Computed values

[r2SCAN] amorphous indium gallium zinc oxide with an atomic ratio of In:Ga:Zn = 5:1:3, In atom (with a share of the trapped electrons; neighbours O at 2.11, 2.23, 2.27 and 2.43 Å; nearest metal In at 2.82 Å; 4.17 Å from the defect) at interstitial H (charge -1; as a hydroxyl; nearest metals In at 2.4 Å, In at 2.6 Å, In at 2.6 Å, Ga at 2.7 Å and In at 3.0 Å) (remark: a learned potential made the glass; the structure isn't a minimum in HSE06; it may ionize in a larger cell; metals trap two of the electrons, and in HSE06 such forms are almost never as stable as charge +1): gain of s electrons in the atom's sphere (relative to the same atom without the defect) = 0.18
[r2SCAN] amorphous indium-zinc oxide (1:2 In:Zn), In atom (with a share of the trapped electrons; neighbours O at 2.14, 2.15 and 2.17 Å; nearest metal Zn at 2.63 Å; 1.3 Å from the defect) at an O vacancy (charge 0; the missing O was bonded to 1 In and 3 Zn; nearest metals In at 1.3 Å, Zn at 1.7 Å, Zn at 2.4 Å, Zn at 2.6 Å and Zn at 3.5 Å) (remark: a learned potential made the glass): gain of s electrons in the atom's sphere (relative to the same atom without the defect) = 0.18